Crystal	Symmetry	Theory	Hole mass (harmonic mean over directions) [m_e]	Shear modulus (Hill average) [GPa]	Young's modulus (Hill average) [GPa]	Elastic constant C11 [GPa]	Elastic constant C12 [GPa]
CsIBr₂	R-3m, rhombohedral	vdW-DF3-opt1	1.176	7.20	18.53	26.07	10.16